DFT results

Compound; Symmetry; Theory; Remark; ΔH_mix relative to Cs4Cu3Ag (Pmm2) and K4Cu3Ag (Pmm2) [meV atom⁻¹]
Cs3KCu3Ag; Pmm2; HSEsol+SOC; doubtful: it relaxed to a cell whose proportions differ from the given one's by over 8%; 9.684